Simulation summary

Q: What does RPBE//rev-vdW-DF2 give for the reaction Ru(EtCp)2* → Ru(cyclo[C(CHCH3)CHCHCHCH])(EtCp)* + H* on Ru(0001) precovered with 3.8 CO per nm² (slab cell with a surface area of 1.59 nm²) (remark: any barrier to entering the layer is left out)?
A: The E$_{TS}$ − E(gas-phase reactant) is 1.36 eV.

Task: estimate the r²SCAN+rVV10//rev-vdW-DF2 result for the reaction MoCp2Cl2* → MoCp2Cl* + Cl* on Mo(110) precovered with 5.7 CH3 per nm² (slab cell with a surface area of 1.75 nm²) (remark: the same calculation in rev-vdW-DF2 missed its lab check on clean surfaces' barriers; any barrier to entering the layer is left out).
Answer: E$_{TS}$ − E(gas-phase reactant) -0.91 eV